PBE predicts that GeSi3 [Imm2] has an atomic volume of 21.2 Å3/atom.
PBE predicts that TiAl [P-6m2, no. 187] (under biaxial strain of +3% in the (0001) plane) has a softest optical mode frequency at q = 0 (negative if unstable) of 183.0 cm^-1.
PBEsol predicts that cubic double perovskite Ba2BiTaO6 (under biaxial strain of +1% in the (110) plane) has a D_calc of 7.891 g/cc, an average nearest-neighbor distance of 2.226 Å, a shortest bond length from Bi to its first coordination sphere of 2.310 Å, a maximum distance from Bi to its first-shell neighbors of 2.338 Å and an ε_⊥ (normal to the (110) plane) of -0.949 %.
r2SCAN gives Pd12Sn3Sb [Pmm2, no. 25] an enthalpy of formation of -0.46 eV atom⁻¹.
PBE+D3(BJ) predicts that W2Mo2SeTe7 [Pm, no. 6] has a unit-cell parameter a of 6.274 Å, a lattice parameter b of 3.447 Å, a cell parameter along the c axis of 13.44 Å, a D_calc of 8.798 g/cc, an average nearest-neighbor distance of 2.690 Å and a β (conventional cell) of 95.68 °.
revPBE predicts that PdNi3Ag2Sn2 [Pm, no. 6] (under biaxial strain of -0.75% in the (010) plane) has an atomic volume of 16.0 Å3/atom.
r2SCAN gives a sheet of TaMoSe4 a work function Φ of 5.57 eV.
PBEsol gives MgPtAgGa [F-43m, no. 216] an atomic volume of 15.9 Å3/atom.
PET-MAD-S 1.6 (machine-learned potential) gives GaAl3PAs3 [Cm] (+0.8% uniaxial strain along [010]) an atomic volume of 22.4 Å3/atom.
AM05 predicts that Ba2ZrHfO6 [Fm-3m, no. 225] (remark: doubtful: it includes the strain energy of another functional's geometry) has an enthalpy of formation of -3.28 eV atom⁻¹.
HSE06 predicts that SrPbSnTiO6 [I-4, no. 82] has a computed E_gap of 4.23 eV.
PBE+D3 gives Al6AsSb5 [Cm, no. 8] an enthalpy of formation of -0.21 eV atom⁻¹.
PET-OMAD-S+D3(BJ) (machine-learned potential) gives Sb2Te3 [R-3m, no. 166] a softest optical mode frequency at q = 0 (negative if unstable) of 57.82 cm^-1.
rVV10 predicts that TaWS4 [P-6m2, no. 187] has a mean density of states in a window of roughly ±0.2 eV centred on E_F of 0.408 states/eV per atom.
PBE gives rock-salt ScBi [Fm-3m, no. 225] (-0.5% uniaxial strain parallel to [111]) a softest optical mode frequency at q = 0 (negative if unstable) of 180.5 cm^-1.
PBE predicts that GeTi3O8 [P-4m2, no. 115] has a computed smallest valence-to-conduction band gap at the same k-point of 2.361 eV.